DFT results

1. α-cristobalite SiO$_{2}$(101) surface with 4.9 single silanol groups per nm², band of the O-H stretch of weakly hydrogen-bonded OH bonded to Hf and Si (one mode per cell) at the reacting site after the step O-HfCl3* + H2Se → O-HfCl2(SeH)* + HCl (earlier: HfCl4 binds at O-H and loses Cl as HCl), A$_{cell}$ = 1.6 nm²: HSE06-D3(BJ) (remark: not checked against measurements; the product may have lower forms) infrared band strength per cell for out-of-plane polarisation 0.2 km/mol
2. clean silicon (100) surface with p(2×2) dimer buckling, band of the antisymmetric C-H stretch of CH3 bonded to N (mixed with the C-H stretch of CH3 bonded to N; the lower in wavenumber of 2 such; 2 modes per cell) at the reacting site after the step HfCp(NMe2)3 → Hf(C5H5)(NMe2)2* + NMe2*, A$_{cell}$ = 1.2 nm²: r2SCAN+rVV10 (remark: not checked against measurements; the product may have lower forms) infrared band strength per cell for out-of-plane polarisation 3.6 km/mol
3. clean β-Si$_{3}$N$_{4}$(0001) slab, band of the N-C stretch of CH2 bonded to C and N (mixed with the rock of CH3 bonded to C; the 2nd highest in wavenumber of 4 such; one mode per cell) at the reacting site after the step Hf(NEtMe)4 → Hf(NEtMe)3* + NEtMe*, A$_{cell}$ = 1.5 nm²: rev-vdW-DF2 (remark: not checked against measurements; the product may have lower forms) infrared band strength per cell for out-of-plane polarisation 0.6 km/mol
4. clean Ru(0001), band of the wag of H bonded to B and Ru (the lower in wavenumber of 2 such; one mode per cell) at the reacting site after the step BH3 → BH2* + H*, A$_{cell}$ = 1.0 nm²: rev-vdW-DF2 (remark: not checked against measurements; the product may have lower forms) infrared band strength per cell for out-of-plane polarisation 0.0 km/mol